Simulation summary

Compound & Space group & System & Functional & Remark & Result \\
\hline
alpha-titanium & P63/mmc & +4.5% uniaxial strain along [11-20] & MEAM (force field) & - & energy relative to the unstrained cell 12.20 meV/atom; uniaxial stress, positive in tension 5.035 GPa \\
zirconium platinum sulfide (ZrPtS4) & P2/m & +1.5% biaxial strain in the (100) plane & PET-OMAD-S+D3(BJ) (machine-learned potential) & - & volume 18.6 Å³/atom \\
intermetallic MgAl & Fd-3m & - & PBE & - & density 2.188 g/cm³; mean distance to the nearest neighbour 3.019 Å; lattice constant a 8.540 Å \\
K2TaNbO6 & P4mm & -1% biaxial strain in the (001) plane & revPBE & - & hole mass (harmonic mean over directions) 1.572 m_e \\
Ti4SeS7 & - & sheet, +1.5% uniaxial strain along a shortest lattice vector & PBEsol & doubtful: the cells may differ in a second way, such as a distortion that only some of them made, so their differences needn't come from the stated change & energy relative to the unstrained cell 0.883 meV/atom; uniaxial stress, positive in tension 0.935 N/m \\
silver titanium chromium fluoride (Ag6TiCr2F18) & P-3m1 & - & PBE+U & - & formation energy -2.26 eV/atom \\
intermetallic BaZrGa2Pb2 & Amm2 & on the lattice of CaZrGa2Pb2 & PBE & - & mean distance to the nearest neighbour 2.928 Å; mean distance from the Ba site to its 12 nearest neighbours 3.505 Å \\
Sn2GeC & P-4m2 & -1% biaxial strain in the (001) plane & rSCAN & doubtful & density of states within about 0.2 eV of the Fermi level 0.106 states/eV per atom \\